{"formula": "Ba3Mg2Cu2P4", "sg": "P-3m1", "xc": "PET-MAD-S 1.6 (machine-learned potential)", "compression modulus [GPa]": 56}